DFT results

trigonal Hf3S2Te4 (P3m1) by HSE06+D3(BJ) => D(E) averaged from about 0.2 eV below to about 0.2 eV above E_F 0.091 states/eV per atom